Computed values

Calculations on the reaction Zr(NH3)2* + 4 F* → Zr vacancy + ZrF4(NH3)2(g) at a top Zr atom (originally bonded to 6 F; already out on the surface, 6.4 Å from its lattice site) on ZrO2(-111) (monoclinic, fluorinated surface, 18.0 F/nm²) (with surface reconstruction, 1.33 nm² surface cell) with ωB97M-V//r²SCAN+rVV10 (remark: not checked against measurements; the last uptake includes an O atom's return to its site; the surface has many rebuilt forms, and lower ones may exist; the surface is metastable, as it has a lower form) yield a desorption energy of the volatile etch product of 3.65 eV.